First-principles data

When Sr2Zn3As2O2 [I4/mmm, No. 139] is calculated with r²SCAN, the highest polar longitudinal frequency is 491 cm-1.
We ran r²SCAN on Ag3PS4 [P-43n] (remark: has imaginary modes) and found that its highest polar longitudinal frequency is 524 cm-1.